First-principles data

* Sn3ZnO4 (Pmm2): DFT-LDA mean electron mass 0.49 electron masses
* Mg2CdZn3O6 (R3): DFT (PBEsol) mean electron mass 0.20 electron masses
* PbSO3, sheet: DFT (PBE) mean electron mass 0.90 electron masses
* ordered Na$_{1.5}$Li$_{0.5}$O (No. 224): DFT-LDA mean electron mass 0.38 electron masses
* MgCdAl$_3$InS$_8$ (No. 160): r2SCAN meta-GGA mean electron mass 0.39 electron masses
* Pb$_2$Ge$_6$S$_3$Se$_5$, 2D sheet: DFT (PBEsol) mean electron mass 0.30 electron masses
* Zn$_4$SnGeSi$_2$N$_8$ (No. 1): DFT (PBE) mean electron mass 0.22 electron masses
* SnSiGe$_2$O$_8$ (No. 3): PBE+D3 mean electron mass 0.22 electron masses